Calculated properties

Compound & Space group & System & Method & Remark & Net spin on the atom (in its Voronoi cell) [electrons] \\
\hline
hafnium oxide (HfO2) & Pca21 & W-for-Hf substitution (WHf), charge -3, spin 1/2, about C1 symmetry, nucleus: Hf with 7 O at 2.06 to 2.20 Å, 3.48 Å from the atom with the most spin & DD-PBE0 on HSE06 geometries & the electron may be partly the host's own & 0.003 \\